formula & case & theory & remark & Cl 2p3/2 core-electron binding energy shift (ΔCEBE) relative to Cl bound to Mo in an isolated MoOCl4 molecule [eV] \\
\hline
α-cristobalite SiO2(101) slab with single (Q3) silanols at a coverage of 4.9 nm⁻² & Cl atom (in Cl2MoO; bonded to Mo; accepting an H bond from O) of the adsorbed product of the step O-MoOCl3* + H → O-MoOCl2* + HCl (earlier: MoOCl4 binds at O-H and loses Cl as HCl), adsorbate coverage of 0.61 per nm² & PBEsol ΔSCF on r2SCAN+rVV10 geometries & not checked against measurements; the product may have lower forms & -1.13 \\